r2SCAN meta-GGA predicts that CaMg3S4 (R-3m, no. 166) has a net moment of 0.00 μB per atom.